Calculated properties

compound; space group; case; method; remark; result; lab value
Cu2GeS3; Imm2; electrons; HSE06+SOC; -; "S (600 K, doping 1e+18 cm⁻³) -542 μV K⁻¹; S (600 K, doping 1e+19 cm⁻³) -364 μV K⁻¹; S (600 K, doping 1e+20 cm⁻³) -185 μV K⁻¹; S (600 K, doping 1e+21 cm⁻³) -60 μV K⁻¹"; -
Al2BaS4; P4/nbm, tetragonal; at 600 K; r²SCAN+rVV10; -; "κL along a 1.4 W/mK; lattice contribution to the b-axis thermal conductivity 1.4 W/mK; lattice thermal conductivity κl in the c direction 5.6 W/mK"; -
BiLaSrBaO6; P-1, triclinic; hole-type charge carriers; r²SCAN+SOC; -; "S (300 K, doping 1e+18 cm⁻³) 679 μV K⁻¹; S (300 K, doping 1e+19 cm⁻³) 482 μV K⁻¹; S (300 K, doping 1e+20 cm⁻³) 293 μV K⁻¹; S (300 K, doping 1e+21 cm⁻³) 137 μV K⁻¹"; -
InScF4; C2/c, monoclinic; n-type carriers; r²SCAN+SOC; -; "S (300 K, doping 1e+18 cm⁻³) -654 μV K⁻¹; S (300 K, doping 1e+19 cm⁻³) -456 μV K⁻¹; S (300 K, doping 1e+20 cm⁻³) -259 μV K⁻¹; S (300 K, doping 1e+21 cm⁻³) -80 μV K⁻¹"; -
ordered Ba0.75Ca0.25Se; Cmmm, orthorhombic; hole-type charge carriers; r²SCAN+SOC; -; "(S²σ/τ)_max at T = 300 K 12 ×10¹⁰ W/(m K² s); (S²σ/τ)_max at T = 600 K 33 ×10¹⁰ W/(m K² s); (S²σ/τ)_max at T = 900 K 51 ×10¹⁰ W/(m K² s)"; -
Sr6SbP3; P21/m; -; DFT-HSE06; -; "ε_inf 6.51; RI 2.55; optical anisotropy Δn 0.045; R (below Eg) 0.191; clamped-ion polarisability 52.5 Å³ per formula unit"; -
CuSm2RbSe4; Cmcm, orthorhombic; at 300 K; r²SCAN+rVV10; -; "phonon frequency below which 50% of the heat is carried 35 1/cm; phonon frequency below which 90% of the heat is carried 82 1/cm"; -
ordered Cd0.5Zn0.5SnAs2; I-4, tetragonal; at 600 K; r²SCAN+rVV10; -; "median mean free path of heat-carrying phonons 120 nm; median heat-carrier speed 2.2 km/s; median lifetime of heat-carrying phonons 49 ps"; -
Rh6Y2BC; Fm-3m, cubic; -; DFT-r2SCAN; -; "dν/dP of the highest-wavenumber mode 5.1 cm-1/GPa; Gruneisen parameter of the highest phonon mode 1.67; minimum phonon Gruneisen parameter with a low-frequency cutoff of 50 cm-1 0.9; bulk modulus (K) 203 GPa"; -
Te2SO7; Pmn2_1, orthorhombic; hole-type charge carriers; HSE06+SOC; -; "S (300 K, doping 1e+18 cm⁻³) 598 μV K⁻¹; S (300 K, doping 1e+19 cm⁻³) 401 μV K⁻¹; S (300 K, doping 1e+20 cm⁻³) 216 μV K⁻¹; S (300 K, doping 1e+21 cm⁻³) 79 μV K⁻¹"; -
BaK4Si3O9; Ama2, orthorhombic; -; DFT-r2SCAN; -; "mean K on-site force constant 44 N/m; mean Ba on-site force constant 109 N/m; mean Si on-site force constant 734 N/m; mean O on-site force constant 287 N/m"; -
RhTiAs; Pnma, orthorhombic; -; r²SCAN+SOC; The undoped crystal's own electrons and holes change the coefficient by 10 μV/K or more up to 10²¹ per cm³ at 300 K, up to 10²¹ at 600 K and up to 10²¹ at 900 K, and the second set's often at heavier doping and lower temperature too. Those values hang on the overlap, and on giving electrons and holes the same relaxation time. r2SCAN can close a real gap. HSE06 gives these bands no gap; "intrinsic electrical conductivity in the a direction divided by the relaxation time at 300 K 24 ×10¹⁸ per Ω m s; intrinsic electrical conductivity in the a direction divided by the relaxation time at 600 K 31 ×10¹⁸ per Ω m s; intrinsic electrical conductivity in the a direction divided by the relaxation time at 900 K 37 ×10¹⁸ per Ω m s; σbb/τ at zero doping and T = 300 K 18 ×10¹⁸ per Ω m s; σbb/τ at zero doping and T = 600 K 28 ×10¹⁸ per Ω m s; σbb/τ at zero doping and T = 900 K 38 ×10¹⁸ per Ω m s"; -
PdGa; P213; -; DFT-r2SCAN; -; "TCR at 300 K 0.35 % per K; 77 K resistivity 2.6 micro-ohm cm; 300 K resistivity of a 8 nm line along the most conductive of the three axes 34 micro-ohm cm; 300 K current-weighted mean free path of conduction electrons 12 nm; Drude relaxation time at 300 K 15 fs; electronic thermal conductivity κe at 300 K estimated using the Wiedemann-Franz law 50 W/mK"; -
ε-InSe; -; -; HSE06+SOC; -; "intrinsic σ/τ at 600 K 5.4e-05 ×10¹⁸ per Ω m s; intrinsic σ/τ at 900 K 0.0037 ×10¹⁸ per Ω m s"; -
Sn3SrCs4Se9; R3, rhombohedral; -; r²SCAN and r²SCAN+rVV10; -; total (electronic + ionic) dielectric constant 8.9; -
Sr2ScGaS5; Cmc21; at 600 K; DFT-r2SCAN; -; "median mean free path of heat-carrying phonons 9.4 nm; median heat-carrier speed 2.5 km/s; median lifetime of heat-carrying phonons 4.1 ps"; -
SiTe; Cmc21; at 300 K; r²SCAN+rVV10; -; "median heat-carrier speed in the least thermally conductive direction 1.2 km/s; median lifetime of heat-carrying phonons along the direction of lowest thermal conductivity 47 ps"; -
Rb2TeSe2; Cmc21; -; r²SCAN+SOC; The undoped crystal's own electrons and holes change the coefficient by 10 μV/K or more up to 10¹⁹ per cm³ at 900 K, and the second set's often at heavier doping and lower temperature too. Those values hang on the gap, and on giving electrons and holes the same relaxation time. r2SCAN usually makes a gap too narrow. HSE06 gives these bands a gap of 1.41 eV; "intrinsic Seebeck coefficient at 600 K -505 μV K⁻¹; intrinsic Seebeck coefficient at 900 K -393 μV K⁻¹"; -
GaAl2P3; Cc; -; DFT-r2SCAN; -; "Ga phonon band center 177 1/cm; Al phonon band center 313 1/cm; P phonon band center 311 1/cm"; -
ZnTe; P6_422, hexagonal; -; r²SCAN and r²SCAN+rVV10; -; total (electronic + ionic) dielectric constant 16.2; ZnTe (sphalerite, F-43m): static permittivity 9.67
Zr3Gd4O12; P-1, triclinic; at 300 K; DFT-r2SCAN; -; "κL 2.9 W/mK; kL (no isotope scattering) 2.9 W/mK; lattice thermal conductivity κL for 100 nm grains 2.1 W/mK; lattice component of thermal diffusivity 1.2 mm²/s; constant-volume volumetric heat capacity ρc_v 2.44 MJ/(m³ K); heat-capacity-weighted anharmonic linewidth (% of frequency) 3.0"; -
ordered W0.75Mo0.25; Immm, orthorhombic; -; DFT-r2SCAN; -; "F_vib(50 K) 32 meV per atom; F_vib(100 K) 29 meV per atom; F_vib(200 K) 13 meV per atom; F_vib(298 K) -14 meV per atom; F_vib(600 K) -141 meV per atom; F_vib(1000 K) -369 meV per atom"; -
Cd3O2S; Cc, monoclinic; -; DFT-r2SCAN; -; "hull distance 88 meV per atom; cohesive energy per atom 2.99 eV per atom; density 5.91 g/cm³"; -
Fe4Cu3TbO12; Im-3, cubic; -; r²SCAN+U; -; "max. phonon frequency 642 1/cm; highest Γ-point LO phonon wavenumber 609 1/cm; average phonon frequency 362 1/cm; Debye temperature from the first moment of the phonon density of states 695 K; widest gap in the phonon density of states 17 1/cm; vibrational zero-point energy 67.3 meV per atom"; -
ordered MoTe0.5Se1.5; P3m1, trigonal; at 300 K; r²SCAN+rVV10; -; "50% thermal conductivity accumulation frequency at 100 nm grain size 79 1/cm; 90% thermal conductivity accumulation frequency at 100 nm grain size 131 1/cm"; -
GdPdBi; F-43m; at 300 K; r²SCAN+rVV10; -; "size of cubic forces relative to harmonic forces in per cent for classical thermal motion 17; 100 × τ_4ph⁻¹/τ_total⁻¹ for heat-carrying modes 9; tunnelling contribution as a percentage of thermal conductivity 1"; -
TaO; Pm-3m, cubic; -; DFT-r2SCAN; -; highest phonon energy ħω_max 80 meV; -
Mg3Sr2H10; C2/m, monoclinic; -; DFT-r2SCAN; -; ΔHf -0.44 eV per atom; -
CuCd2GaS4; Cm; -; HSE06+SOC; -; "intrinsic Seebeck coefficient at 600 K -639 μV K⁻¹; intrinsic Seebeck coefficient at 900 K -438 μV K⁻¹"; -
La3TaO7; P-1; holes; r²SCAN+SOC; The holes are so heavy that they may hop rather than move in bands, which the calculation assumes; "S (900 K, doping 1e+18 cm⁻³) 856 μV K⁻¹; S (900 K, doping 1e+19 cm⁻³) 658 μV K⁻¹; S (900 K, doping 1e+20 cm⁻³) 460 μV K⁻¹; S (900 K, doping 1e+21 cm⁻³) 261 μV K⁻¹"; -
NbCu2KS4; Ama2, orthorhombic; -; DFT-r2SCAN; -; "mean K on-site force constant 10 N/m; mean Cu on-site force constant 87 N/m; mean Nb on-site force constant 417 N/m; mean S on-site force constant 147 N/m"; -
BiAg5Se4; Immm, orthorhombic; -; HSE06+SOC; -; "intrinsic Seebeck coefficient at 300 K 61 μV K⁻¹; intrinsic Seebeck coefficient at 600 K 37 μV K⁻¹; intrinsic Seebeck coefficient at 900 K 22 μV K⁻¹"; -